{"formula": "LuNiAl", "sg": "P-62m", "case": "r2SCAN structure", "xc": "r²SCAN + SOC + Boltzmann transport with a constant mean free path", "remark": "the same calculation in r2SCAN missed its lab check; a component's sign depends on the scattering that is assumed; so anisotropic that a polycrystal's value can lie far from the mean", "ordinary weak-field Hall coefficient at 295 K (negative if electron-like) (field along a) [×10⁻¹⁰ m³/C]": 1.39, "ordinary weak-field Hall coefficient at 295 K (negative if electron-like) (field along c) [×10⁻¹⁰ m³/C]": -0.282, "ordinary weak-field Hall coefficient at 295 K (negative if electron-like) (averaged over directions) [×10⁻¹⁰ m³/C]": 0.831}
{"formula": "rock salt ZrN", "sg": "Fm-3m", "case": "r2SCAN structure", "xc": "r²SCAN + SOC + Boltzmann transport with a constant relaxation time", "remark": "the same calculation in r2SCAN missed its lab check on Hall coefficients for a constant mean free path", "ordinary weak-field Hall coefficient at 295 K (negative if electron-like) [×10⁻¹⁰ m³/C]": -1.25}
{"formula": "PtCaGe", "sg": "Pnma", "case": "r2SCAN structure, axes b < a < c", "xc": "LAK + Boltzmann transport with a constant relaxation time", "remark": "the same calculation in r2SCAN missed its lab check on Hall coefficients for a constant mean free path; a component's sign depends on the scattering that is assumed", "ordinary weak-field Hall coefficient at 295 K (negative if electron-like) (field along a) [×10⁻¹⁰ m³/C]": 5.69, "ordinary weak-field Hall coefficient at 295 K (negative if electron-like) (field along b) [×10⁻¹⁰ m³/C]": -0.921, "ordinary weak-field Hall coefficient at 295 K (negative if electron-like) (field along c) [×10⁻¹⁰ m³/C]": 0.407, "ordinary weak-field Hall coefficient at 295 K (negative if electron-like) (averaged over directions) [×10⁻¹⁰ m³/C]": 1.73}
{"formula": "Bi5ZnK6", "sg": "Pmmn", "case": "r2SCAN structure, axes a < c < b", "xc": "LAK + Boltzmann transport with a constant relaxation time", "remark": "the same calculation in r2SCAN missed its lab check on Hall coefficients for a constant mean free path; without dispersion, so weakly bound layers or chains may lie too far apart; its Fermi surface is small, so slight doping could change this greatly; the mean Hall coefficient's sign depends on the scattering that is assumed; so anisotropic that a polycrystal's value can lie far from the mean; numerically unsure, as it hardly conducts in one direction", "ordinary weak-field Hall coefficient at 295 K (negative if electron-like) (field along a) [×10⁻¹⁰ m³/C]": -575, "ordinary weak-field Hall coefficient at 295 K (negative if electron-like) (field along b) [×10⁻¹⁰ m³/C]": -35.2, "ordinary weak-field Hall coefficient at 295 K (negative if electron-like) (field along c) [×10⁻¹⁰ m³/C]": -8.91, "ordinary weak-field Hall coefficient at 295 K (negative if electron-like) (averaged over directions) [×10⁻¹⁰ m³/C]": -206}
{"formula": "V2GeC", "sg": "P63/mmc", "case": "r2SCAN structure", "xc": "LAK + Boltzmann transport with a constant mean free path", "remark": "the same calculation in r2SCAN missed its lab check; the mean Hall coefficient's sign depends on the scattering that is assumed", "ordinary weak-field Hall coefficient at 295 K (negative if electron-like) (field along a) [×10⁻¹⁰ m³/C]": -1.79, "ordinary weak-field Hall coefficient at 295 K (negative if electron-like) (field along c) [×10⁻¹⁰ m³/C]": -0.430, "ordinary weak-field Hall coefficient at 295 K (negative if electron-like) (averaged over directions) [×10⁻¹⁰ m³/C]": -1.34}
{"formula": "Sc3GaC", "sg": "Pm-3m", "case": "r2SCAN structure", "xc": "LAK + Boltzmann transport with a constant mean free path", "remark": "the same calculation in r2SCAN missed its lab check; its Fermi surface is small, so slight doping could change this greatly", "ordinary weak-field Hall coefficient at 295 K (negative if electron-like) [×10⁻¹⁰ m³/C]": -130}
{"formula": "Ba7Al4Ge9", "sg": "Fmm2", "case": "r2SCAN structure, axes c < a < b", "xc": "r²SCAN + SOC + Boltzmann transport with a constant mean free path", "remark": "the same calculation in r2SCAN missed its lab check; so anisotropic that a polycrystal's value can lie far from the mean", "ordinary weak-field Hall coefficient at 295 K (negative if electron-like) (field along a) [×10⁻¹⁰ m³/C]": 12.3, "ordinary weak-field Hall coefficient at 295 K (negative if electron-like) (field along b) [×10⁻¹⁰ m³/C]": 2.86, "ordinary weak-field Hall coefficient at 295 K (negative if electron-like) (field along c) [×10⁻¹⁰ m³/C]": -30.5, "ordinary weak-field Hall coefficient at 295 K (negative if electron-like) (averaged over directions) [×10⁻¹⁰ m³/C]": -5.11}
{"formula": "Chevrel-phase Mo3Te4", "case": "r2SCAN structure", "xc": "PBEsol + Boltzmann transport with a constant mean free path", "remark": "the same calculation in r2SCAN missed its lab check; the mean Hall coefficient's sign depends on the scattering that is assumed", "ordinary weak-field Hall coefficient at 295 K (negative if electron-like) (field along a) [×10⁻¹⁰ m³/C]": -33.0, "ordinary weak-field Hall coefficient at 295 K (negative if electron-like) (field along c) [×10⁻¹⁰ m³/C]": 56.3, "ordinary weak-field Hall coefficient at 295 K (negative if electron-like) (averaged over directions) [×10⁻¹⁰ m³/C]": -3.23}
{"formula": "Sn3Zr5", "sg": "P6_3/mcm", "case": "r2SCAN structure", "xc": "PBEsol + Boltzmann transport with a constant relaxation time", "remark": "the same calculation in r2SCAN missed its lab check on Hall coefficients for a constant mean free path; a component's sign depends on the scattering that is assumed", "ordinary weak-field Hall coefficient at 295 K (negative if electron-like) (field along a) [×10⁻¹⁰ m³/C]": 1.03, "ordinary weak-field Hall coefficient at 295 K (negative if electron-like) (field along c) [×10⁻¹⁰ m³/C]": 15.2, "ordinary weak-field Hall coefficient at 295 K (negative if electron-like) (averaged over directions) [×10⁻¹⁰ m³/C]": 5.75}
{"formula": "Sn3GaZr5", "sg": "P6_3/mcm", "case": "r2SCAN structure", "xc": "PBEsol + Boltzmann transport with a constant mean free path", "remark": "the same calculation in r2SCAN missed its lab check; the mean Hall coefficient's sign depends on the scattering that is assumed; may not be converged; so anisotropic that a polycrystal's value can lie far from the mean", "ordinary weak-field Hall coefficient at 295 K (negative if electron-like) (field along a) [×10⁻¹⁰ m³/C]": -0.547, "ordinary weak-field Hall coefficient at 295 K (negative if electron-like) (field along c) [×10⁻¹⁰ m³/C]": 4.32, "ordinary weak-field Hall coefficient at 295 K (negative if electron-like) (averaged over directions) [×10⁻¹⁰ m³/C]": 1.07}
{"formula": "MnP-type MoAs", "sg": "Pnma", "case": "r2SCAN structure, axes b < a < c", "xc": "HSE06 + Boltzmann transport with a constant relaxation time", "remark": "the same calculation in r2SCAN missed its lab check on Hall coefficients for a constant mean free path", "ordinary weak-field Hall coefficient at 295 K (negative if electron-like) (field along a) [×10⁻¹⁰ m³/C]": -2.03, "ordinary weak-field Hall coefficient at 295 K (negative if electron-like) (field along b) [×10⁻¹⁰ m³/C]": -6.24, "ordinary weak-field Hall coefficient at 295 K (negative if electron-like) (field along c) [×10⁻¹⁰ m³/C]": 3.43, "ordinary weak-field Hall coefficient at 295 K (negative if electron-like) (averaged over directions) [×10⁻¹⁰ m³/C]": -1.61}
{"formula": "Nb3Au2", "sg": "I4/mmm", "case": "r2SCAN structure", "xc": "HSE06 + Boltzmann transport with a constant relaxation time", "remark": "the same calculation in r2SCAN missed its lab check on Hall coefficients for a constant mean free path", "ordinary weak-field Hall coefficient at 295 K (negative if electron-like) (field along a) [×10⁻¹⁰ m³/C]": 0.332, "ordinary weak-field Hall coefficient at 295 K (negative if electron-like) (field along c) [×10⁻¹⁰ m³/C]": 1.93, "ordinary weak-field Hall coefficient at 295 K (negative if electron-like) (averaged over directions) [×10⁻¹⁰ m³/C]": 0.863}
{"formula": "CaZnPb", "sg": "P63/mmc", "case": "r2SCAN structure", "xc": "HSE06 + Boltzmann transport with a constant relaxation time", "remark": "the same calculation in r2SCAN missed its lab check on Hall coefficients for a constant mean free path; the mean Hall coefficient's sign depends on the scattering that is assumed; so anisotropic that a polycrystal's value can lie far from the mean", "ordinary weak-field Hall coefficient at 295 K (negative if electron-like) (field along a) [×10⁻¹⁰ m³/C]": 39.9, "ordinary weak-field Hall coefficient at 295 K (negative if electron-like) (field along c) [×10⁻¹⁰ m³/C]": 151, "ordinary weak-field Hall coefficient at 295 K (negative if electron-like) (averaged over directions) [×10⁻¹⁰ m³/C]": 76.9}
{"formula": "Lu3Ru2Ge3", "sg": "Cmcm", "case": "r2SCAN structure, axes a < b < c", "xc": "PBEsol + Boltzmann transport with a constant relaxation time", "remark": "the same calculation in r2SCAN missed its lab check on Hall coefficients for a constant mean free path; so anisotropic that a polycrystal's value can lie far from the mean", "ordinary weak-field Hall coefficient at 295 K (negative if electron-like) (field along a) [×10⁻¹⁰ m³/C]": 11.5, "ordinary weak-field Hall coefficient at 295 K (negative if electron-like) (field along b) [×10⁻¹⁰ m³/C]": 10.7, "ordinary weak-field Hall coefficient at 295 K (negative if electron-like) (field along c) [×10⁻¹⁰ m³/C]": 8.81, "ordinary weak-field Hall coefficient at 295 K (negative if electron-like) (averaged over directions) [×10⁻¹⁰ m³/C]": 10.3}
{"formula": "Ir3Y2Si5", "sg": "Ibam", "case": "r2SCAN structure, axes c < a < b", "xc": "HSE06 + Boltzmann transport with a constant relaxation time", "remark": "the same calculation in r2SCAN missed its lab check on Hall coefficients for a constant mean free path", "ordinary weak-field Hall coefficient at 295 K (negative if electron-like) (field along a) [×10⁻¹⁰ m³/C]": 6.51, "ordinary weak-field Hall coefficient at 295 K (negative if electron-like) (field along b) [×10⁻¹⁰ m³/C]": -4.72, "ordinary weak-field Hall coefficient at 295 K (negative if electron-like) (field along c) [×10⁻¹⁰ m³/C]": 10.1, "ordinary weak-field Hall coefficient at 295 K (negative if electron-like) (averaged over directions) [×10⁻¹⁰ m³/C]": 3.98}
{"formula": "Chevrel-phase Mo3Se4", "case": "r2SCAN structure", "xc": "r²SCAN + SOC + Boltzmann transport with a constant mean free path", "remark": "the same calculation in r2SCAN missed its lab check", "ordinary weak-field Hall coefficient at 295 K (negative if electron-like) (field along a) [×10⁻¹⁰ m³/C]": 15.6, "ordinary weak-field Hall coefficient at 295 K (negative if electron-like) (field along c) [×10⁻¹⁰ m³/C]": 32.6, "ordinary weak-field Hall coefficient at 295 K (negative if electron-like) (averaged over directions) [×10⁻¹⁰ m³/C]": 21.2}
{"formula": "Nb3S4", "sg": "P6_3/m", "case": "r2SCAN structure", "xc": "LAK + Boltzmann transport with a constant mean free path", "remark": "the same calculation in r2SCAN missed its lab check; the mean Hall coefficient's sign depends on the scattering that is assumed; so anisotropic that a polycrystal's value can lie far from the mean", "ordinary weak-field Hall coefficient at 295 K (negative if electron-like) (field along a) [×10⁻¹⁰ m³/C]": 1.74, "ordinary weak-field Hall coefficient at 295 K (negative if electron-like) (field along c) [×10⁻¹⁰ m³/C]": 28.5, "ordinary weak-field Hall coefficient at 295 K (negative if electron-like) (averaged over directions) [×10⁻¹⁰ m³/C]": 10.7}
{"formula": "Pd3S", "sg": "Cmcm", "case": "r2SCAN structure, axes b < c < a", "xc": "PBEsol + Boltzmann transport with a constant mean free path", "remark": "the same calculation in r2SCAN missed its lab check; the mean Hall coefficient's sign depends on the scattering that is assumed; so anisotropic that a polycrystal's value can lie far from the mean", "ordinary weak-field Hall coefficient at 295 K (negative if electron-like) (field along a) [×10⁻¹⁰ m³/C]": -2.48, "ordinary weak-field Hall coefficient at 295 K (negative if electron-like) (field along b) [×10⁻¹⁰ m³/C]": 7.87, "ordinary weak-field Hall coefficient at 295 K (negative if electron-like) (field along c) [×10⁻¹⁰ m³/C]": 4.02, "ordinary weak-field Hall coefficient at 295 K (negative if electron-like) (averaged over directions) [×10⁻¹⁰ m³/C]": 3.14}
{"formula": "alpha-Al11La3", "case": "r2SCAN structure, axes a < b < c", "xc": "r²SCAN + SOC + Boltzmann transport with a constant mean free path", "remark": "the same calculation in r2SCAN missed its lab check; the mean Hall coefficient's sign depends on the scattering that is assumed", "ordinary weak-field Hall coefficient at 295 K (negative if electron-like) (field along a) [×10⁻¹⁰ m³/C]": -2.87, "ordinary weak-field Hall coefficient at 295 K (negative if electron-like) (field along b) [×10⁻¹⁰ m³/C]": 0.013, "ordinary weak-field Hall coefficient at 295 K (negative if electron-like) (field along c) [×10⁻¹⁰ m³/C]": 0.472, "ordinary weak-field Hall coefficient at 295 K (negative if electron-like) (averaged over directions) [×10⁻¹⁰ m³/C]": -0.795}
{"formula": "CsCl-type RuSi", "sg": "Pm-3m", "case": "r2SCAN structure", "xc": "LAK + Boltzmann transport with a constant relaxation time", "remark": "the same calculation in r2SCAN missed its lab check on Hall coefficients for a constant mean free path; the mean Hall coefficient's sign depends on the scattering that is assumed", "ordinary weak-field Hall coefficient at 295 K (negative if electron-like) [×10⁻¹⁰ m³/C]": -0.627}
{"formula": "Ti2ZrO", "sg": "Cmmm", "case": "r2SCAN structure, axes c < a < b", "xc": "r²SCAN + SOC + Boltzmann transport with a constant mean free path", "remark": "the same calculation in r2SCAN missed its lab check; the mean Hall coefficient's sign depends on the scattering that is assumed", "ordinary weak-field Hall coefficient at 295 K (negative if electron-like) (field along a) [×10⁻¹⁰ m³/C]": 0.951, "ordinary weak-field Hall coefficient at 295 K (negative if electron-like) (field along b) [×10⁻¹⁰ m³/C]": 1.01, "ordinary weak-field Hall coefficient at 295 K (negative if electron-like) (field along c) [×10⁻¹⁰ m³/C]": -2.35, "ordinary weak-field Hall coefficient at 295 K (negative if electron-like) (averaged over directions) [×10⁻¹⁰ m³/C]": -0.129}
{"formula": "beta-Ni3Sb", "sg": "Fm-3m", "case": "r2SCAN structure", "xc": "PBEsol + Boltzmann transport with a constant mean free path", "remark": "the same calculation in r2SCAN missed its lab check; the lattice has imaginary phonons at 295 K in one or more functionals", "ordinary weak-field Hall coefficient at 295 K (negative if electron-like) [×10⁻¹⁰ m³/C]": 0.119}
{"formula": "Ga5Zr3", "sg": "Cmcm", "case": "r2SCAN structure, axes b < a < c", "xc": "LAK + Boltzmann transport with a constant relaxation time", "remark": "the same calculation in r2SCAN missed its lab check on Hall coefficients for a constant mean free path", "ordinary weak-field Hall coefficient at 295 K (negative if electron-like) (field along a) [×10⁻¹⁰ m³/C]": 6.84, "ordinary weak-field Hall coefficient at 295 K (negative if electron-like) (field along b) [×10⁻¹⁰ m³/C]": 4.19, "ordinary weak-field Hall coefficient at 295 K (negative if electron-like) (field along c) [×10⁻¹⁰ m³/C]": 4.21, "ordinary weak-field Hall coefficient at 295 K (negative if electron-like) (averaged over directions) [×10⁻¹⁰ m³/C]": 5.08}
{"formula": "Lu8Te", "sg": "P-62m", "case": "r2SCAN structure", "xc": "HSE06 + Boltzmann transport with a constant relaxation time", "remark": "the same calculation in r2SCAN missed its lab check on Hall coefficients for a constant mean free path; a component's sign depends on the scattering that is assumed; so anisotropic that a polycrystal's value can lie far from the mean", "ordinary weak-field Hall coefficient at 295 K (negative if electron-like) (field along a) [×10⁻¹⁰ m³/C]": -3.67, "ordinary weak-field Hall coefficient at 295 K (negative if electron-like) (field along c) [×10⁻¹⁰ m³/C]": -41.7, "ordinary weak-field Hall coefficient at 295 K (negative if electron-like) (averaged over directions) [×10⁻¹⁰ m³/C]": -16.3}
{"formula": "SnRhHf", "sg": "P-62m", "case": "r2SCAN structure", "xc": "r²SCAN + SOC + Boltzmann transport with a constant mean free path", "remark": "the same calculation in r2SCAN missed its lab check; so anisotropic that a polycrystal's value can lie far from the mean; numerically unsure, as it hardly conducts in one direction", "ordinary weak-field Hall coefficient at 295 K (negative if electron-like) (field along a) [×10⁻¹⁰ m³/C]": 5.15, "ordinary weak-field Hall coefficient at 295 K (negative if electron-like) (field along c) [×10⁻¹⁰ m³/C]": -141, "ordinary weak-field Hall coefficient at 295 K (negative if electron-like) (averaged over directions) [×10⁻¹⁰ m³/C]": -43.5}
{"formula": "Zr5Sb3Se", "sg": "P6_3/mcm", "case": "r2SCAN structure", "xc": "HSE06 + Boltzmann transport with a constant mean free path", "remark": "the same calculation in r2SCAN missed its lab check", "ordinary weak-field Hall coefficient at 295 K (negative if electron-like) (field along a) [×10⁻¹⁰ m³/C]": -2.41, "ordinary weak-field Hall coefficient at 295 K (negative if electron-like) (field along c) [×10⁻¹⁰ m³/C]": 10.9, "ordinary weak-field Hall coefficient at 295 K (negative if electron-like) (averaged over directions) [×10⁻¹⁰ m³/C]": 2.02}
{"formula": "Ni4LaSi", "sg": "Cmmm", "case": "r2SCAN structure, axes c < a < b", "xc": "HSE06 + Boltzmann transport with a constant mean free path", "remark": "the same calculation in r2SCAN missed its lab check", "ordinary weak-field Hall coefficient at 295 K (negative if electron-like) (field along a) [×10⁻¹⁰ m³/C]": -0.729, "ordinary weak-field Hall coefficient at 295 K (negative if electron-like) (field along b) [×10⁻¹⁰ m³/C]": 0.503, "ordinary weak-field Hall coefficient at 295 K (negative if electron-like) (field along c) [×10⁻¹⁰ m³/C]": -4.25, "ordinary weak-field Hall coefficient at 295 K (negative if electron-like) (averaged over directions) [×10⁻¹⁰ m³/C]": -1.49}
{"formula": "PdIrB", "sg": "Fdd2", "case": "r2SCAN structure, axes c < a < b", "xc": "HSE06 + Boltzmann transport with a constant mean free path", "remark": "the same calculation in r2SCAN missed its lab check", "ordinary weak-field Hall coefficient at 295 K (negative if electron-like) (field along a) [×10⁻¹⁰ m³/C]": -6.18, "ordinary weak-field Hall coefficient at 295 K (negative if electron-like) (field along b) [×10⁻¹⁰ m³/C]": -0.009, "ordinary weak-field Hall coefficient at 295 K (negative if electron-like) (field along c) [×10⁻¹⁰ m³/C]": 0.193, "ordinary weak-field Hall coefficient at 295 K (negative if electron-like) (averaged over directions) [×10⁻¹⁰ m³/C]": -2.00}
{"formula": "SrMg", "sg": "Pm-3m", "case": "r2SCAN structure", "xc": "r²SCAN + Boltzmann transport with a constant relaxation time", "remark": "this method missed its lab check on Hall coefficients for a constant mean free path", "ordinary weak-field Hall coefficient at 295 K (negative if electron-like) [×10⁻¹⁰ m³/C]": 1.30}
{"formula": "BaBi3", "sg": "Pm-3m", "case": "r2SCAN structure", "xc": "r²SCAN + SOC + Boltzmann transport with a constant mean free path", "remark": "the same calculation in r2SCAN missed its lab check; without dispersion, so weakly bound layers or chains may lie too far apart; the lattice has imaginary phonons at 295 K in one or more functionals", "ordinary weak-field Hall coefficient at 295 K (negative if electron-like) [×10⁻¹⁰ m³/C]": 4.59}
{"formula": "SnNi2Lu6", "sg": "Immm", "case": "r2SCAN structure, axes a < b < c", "xc": "HSE06 + Boltzmann transport with a constant mean free path", "remark": "the same calculation in r2SCAN missed its lab check", "ordinary weak-field Hall coefficient at 295 K (negative if electron-like) (field along a) [×10⁻¹⁰ m³/C]": -27.9, "ordinary weak-field Hall coefficient at 295 K (negative if electron-like) (field along b) [×10⁻¹⁰ m³/C]": 5.01, "ordinary weak-field Hall coefficient at 295 K (negative if electron-like) (field along c) [×10⁻¹⁰ m³/C]": -8.99, "ordinary weak-field Hall coefficient at 295 K (negative if electron-like) (averaged over directions) [×10⁻¹⁰ m³/C]": -10.6}
{"formula": "Y3Pd2Si3", "sg": "Cmcm", "case": "r2SCAN structure, axes a < b < c", "xc": "r²SCAN + Boltzmann transport with a constant mean free path", "remark": "this method missed its lab check; so anisotropic that a polycrystal's value can lie far from the mean", "ordinary weak-field Hall coefficient at 295 K (negative if electron-like) (field along a) [×10⁻¹⁰ m³/C]": -3.67, "ordinary weak-field Hall coefficient at 295 K (negative if electron-like) (field along b) [×10⁻¹⁰ m³/C]": 7.52, "ordinary weak-field Hall coefficient at 295 K (negative if electron-like) (field along c) [×10⁻¹⁰ m³/C]": 8.62, "ordinary weak-field Hall coefficient at 295 K (negative if electron-like) (averaged over directions) [×10⁻¹⁰ m³/C]": 4.16}